Computed values

[WC] Pt7Pd (space group Fm-3m): V/N = 15 Å^3/atom
[r2SCAN] TiCoIrSn (space group I-4m2) (remark: without LO-TO splitting): top zone-centre optical mode = 278 cm^-1
[PBEsol] ordered SrS0.2Se0.8 (space group I4/mmm), at 3 GPa: static relative permittivity = 11
[PBEsol] CuInSnTe3Se (space group P1): formation enthalpy = -0.2 eV atom⁻¹
[r2SCAN] Cd2PbZnSTe3 (space group Amm2), on the lattice of Cd2HgZnSTe3: electronic density of states near the Fermi level (within about 0.2 eV) = 0.236 states/eV per atom
[PBEsol] Nb3Ru (space group Pm-3n) (remark: doubtful): electronic density of states near the Fermi level (within about 0.4 eV) = 0.735 states/eV per atom
[optB88-vdW] K2Au2Se3S (space group Amm2) (remark: doubtful: it includes the strain energy of another functional's geometry): formation enthalpy = -0.6 eV atom⁻¹
[GAM] GaIn4BAs6 (space group Cm): V/N = 27 Å^3/atom